{"formula": "α-quartz SiO2", "sg": "P3221", "case": "interstitial F next to interstitial H, charge -1, spin 1/2, about C1 symmetry, nucleus: F with 1 Si at 1.70 Å, part of the defect, 2.55 Å from the atom with the most spin", "xc": "DFT-HSE06", "remark": "this charge is never the stable one; in a test radical the isotropic part was over 25% off the all-electron value", "principal ¹⁹F hyperfine value (smallest in size) [MHz]": -10.9, "principal ¹⁹F hyperfine value (middle in size) [MHz]": -11.6, "principal ¹⁹F hyperfine value (largest in size) [MHz]": 53.0, "core-polarization part of the isotropic ¹⁹F hyperfine coupling [MHz]": -12.2}
{"formula": "zinc blende silicon carbide", "case": "F replacing C (F_C), 3C polytype, charge +2, spin 1/2, about C3v symmetry, nucleus: F with 1 Si at 1.82 Å, part of the defect, 2.35 Å from the atom with the most spin", "xc": "DFT-HSE06", "remark": "probably depends on the cell's size; in a test radical the isotropic part was over 25% off the all-electron value", "principal ¹⁹F hyperfine value (smallest in size) [MHz]": 1084, "principal ¹⁹F hyperfine value (middle in size) [MHz]": 1084, "principal ¹⁹F hyperfine value (largest in size) [MHz]": 1099, "core-polarization part of the isotropic ¹⁹F hyperfine coupling [MHz]": 27.3}
{"formula": "monoclinic hafnia", "sg": "P2_1/c", "case": "vacancy–F defect pair (V_O–F_O), charge -2, spin 1/2, on the O site with 4 Hf at a mean 2.20 Å and the O site with 3 Hf at a mean 2.08 Å, about C1 symmetry, nucleus: F with 3 Hf at 2.11 to 2.25 Å, part of the defect, 3.77 Å from the atom with the most spin", "xc": "DFT-HSE06", "remark": "in a test radical the isotropic part was over 25% off the all-electron value", "principal ¹⁹F hyperfine value (smallest in size) [MHz]": 0.22, "principal ¹⁹F hyperfine value (middle in size) [MHz]": 3.64, "principal ¹⁹F hyperfine value (largest in size) [MHz]": 6.22, "core-polarization part of the isotropic ¹⁹F hyperfine coupling [MHz]": 0.13}
{"formula": "silicon-I", "case": "F–Pt defect pair (F_i–Pt_Si), charge 0, spin 1/2, about Cs symmetry, nucleus: F with 2 Si at 1.72 to 1.85 Å, part of the defect, 3.04 Å from the atom with the most spin", "xc": "DFT-HSE06", "remark": "sensitive to the k-mesh; rough, as it's sensitive to the k-mesh; in a test radical the isotropic part was over 25% off the all-electron value", "principal ¹⁹F hyperfine value (smallest in size) [MHz]": -23.4, "principal ¹⁹F hyperfine value (middle in size) [MHz]": -24.7, "principal ¹⁹F hyperfine value (largest in size) [MHz]": -25.0, "core-polarization part of the isotropic ¹⁹F hyperfine coupling [MHz]": -0.19}
{"formula": "theta-aluminum oxide", "sg": "C2/m", "case": "F replacing O (F_O), charge 0, spin 1/2, on the O site with 3 Al at a mean 1.79 Å, about Cs symmetry, nucleus: F with 3 Al at 1.81 to 1.98 Å, part of the defect, 1.97 Å from the atom with the most spin", "xc": "DFT-HSE06", "remark": "this charge is never the stable one; in a test radical the isotropic part was over 25% off the all-electron value", "principal ¹⁹F hyperfine value (smallest in size) [MHz]": 1612, "principal ¹⁹F hyperfine value (middle in size) [MHz]": 1615, "principal ¹⁹F hyperfine value (largest in size) [MHz]": 1955, "core-polarization part of the isotropic ¹⁹F hyperfine coupling [MHz]": -44.1}